formula	space group	system	theory	remark	result	experiment
MgBe5B4O12	P2/m	-	PW91	-	calculated band gap 5.24 eV	-
Al2GaBNP3	Amm2	neutral O interstitial, 32-atom cell, from the pure elements	DFT-PBEsol	-	formation energy -2.27 eV	-
Hf2SnS3Se3	-	tellurium on the selenium site (site 3 of 3) in a sheet, 1 in 9	HSE06@PBE	-	ionization energy 6.17 eV	-
Na3LiC2O6	Cm	-	DFT-PBEsol	-	mean electron effective mass 0.67 m_e	-
W4S7Se	Pm	neutral S vacancy (site 1 of 7), 24-atom cell	PBE0@PBE	-	calculated widest gap near the Fermi level 1.513 eV; calculated gap between filled and empty levels 1.513 eV	-
LaRhSi3(100) surface	I4mm	4.2 Å film	DFT-PBEsol	-	work function 4.15 eV	-
Ti4TaNb2Al9	Pmmm	neutral tantalum-on-niobium antisite defect (site 1 of 2), 32-atom cell	DFT (LDA)	-	mean outward shift of the defect site's first shell of neighbours -0.004 Å; largest shift of a host atom 0.011 Å	-
YIn3N4	Pm-3m	neutral yttrium vacancy defect, 32-atom cell, from the pure elements	LAK	doubtful: it includes the strain energy of another functional's geometry	formation energy 9.70 eV	-
tetragonal CsO2(100) surface	-	4.5 Å film	DFT-PBE	-	work function 3.51 eV	-
3C-SiC	-	-	PBE0@PBE	-	calculated band gap 2.89 eV	band gap 2.3 eV (β (cubic, 3C))
AgTaS3(110) surface	Cmcm	13.2 Å film	DFT-PBE	-	mean distance to the nearest neighbour 2.447 Å; distance between the film's outermost nuclei 12.69 Å; shortest distance between two atoms 2.344 Å	-
PbZnO2	P4/nmm	aluminum on the zinc site, under +2% of biaxial strain in the (001) plane (on the ordered crystal's own axes), 25% Al	DFT-PBEsol	-	lattice constant a 4.060 Å; lattice constant c 8.845 Å; mean distance from the doped site to its 4 nearest neighbours 1.891 Å; change in volume per atom 1.222 %	-
HfSnGeSiO8	Imm2	-	DFT-HSE06	doubtful: it includes the strain energy of another functional's geometry	energy of mixing from Sn2GeSiO8 and Hf2GeSiO8 in the Imm2 structure 5.554 meV/atom	-
HfMoN2(11-20) surface	P-6m2	3.6 Å film	DFT-PBEsol	-	surface energy 1.65 J/m2	-
FeCoB2	Pmn21	-	MACE-MPA-0 (machine-learned potential)	-	shear modulus (Hill average) 156.3 GPa; Young's modulus (Hill average) 390.8 GPa	-
CuSnO2	P4mm	atomically thin sheet, 2 layers	DFT (LDA)	doubtful	work function 5.47 eV	-
InGaAl2O6	R3	-	r2SCAN+D4	-	bulk modulus 226 GPa	-
zinc-blende ZnSe(110) surface	-	10.0 Å film	DFT-PBE	-	calculated smallest direct gap 1.907 eV	bulk ZnSe (F-43m): band gap 2.67 eV (300 K, direct)
MgSn2GeO4	Pm	-	DFT (LDA)	-	calculated smallest direct gap 1.963 eV	-
W3MoS5TeSe2	Pm	-	DFT-PBE	-	hole mass (harmonic mean over directions) 0.928 m_e	-
ordered Cd0.25Hg0.75Te	P-43m	-	DFT-r2SCAN	-	volume 35.5 Å³/atom	-
AsPN2F4	Cm	oxygen on the nitrogen site (site 1 of 2), 1 in 6	PBE+D3(BJ)	-	lattice constant a 5.616 Å; lattice constant b 8.688 Å; lattice constant c 4.979 Å; mean distance from the doped site to its 2 nearest neighbours 1.840 Å; change in volume per atom 2.373 %	-
AlN(001) surface	Fm-3m	4.0 Å film	HSE06@PBE	-	electron affinity 1.63 eV	AlN (phase not stated): electron affinity 1.9 eV (clean surface, approximate)
rutile TiO2(001) surface	-	7.4 Å film	DFT-PBE	-	electron affinity 4.15 eV	TiO2 (rutile, P42/mnm): electron affinity 4 eV (single crystal, derived from Au barrier height, assuming effective mass 9 m0, Au Schottky barrier)
3R-MoS2	R3m	atomically thin sheet, 3 layers	PET-OMat-S+D3(BJ) (machine-learned potential)	-	cleavage energy 0.49 J/m2	-
Si2Se3S	C2	-	PET-OMat-S (machine-learned potential)	-	transverse speed of sound in a polycrystal 2.003 km/s; elastic Debye temperature 220.7 K	-
BeAgGaS3(100) surface	P-1	4.9 Å film	DFT (LDA)	-	surface energy 0.72 J/m2	-
MgZn3O4	Pm-3m	neutral O vacancy (next to 2 Mg and 4 Zn), 32-atom cell	DFT-PBE	-	mean outward shift of the defect site's first shell of neighbours -0.050 Å; largest shift of a host atom 0.127 Å	-
ordered Sn0.25Ge0.75	P-4m2	neutral germanium vacancy defect (next to 2 Ge and 2 Sn), 32-atom cell, Ge-rich	rev-vdW-DF2	doubtful: it includes the strain energy of another functional's geometry	formation energy 1.08 eV	-
Pt	-	(001) film, about 10 Å thick	DFT-PBE	-	work function 5.68 eV	-
NbWTe4	P-6m2	neutral interstitial niobium, 24-atom cell, from the pure elements	DFT (LDA)	doubtful: it includes the strain energy of another functional's geometry	formation energy 0.84 eV	-
ScNbSi	Fmmm	-	AM05	-	density of states within about 0.4 eV of the Fermi level 0.635 states/eV per atom	-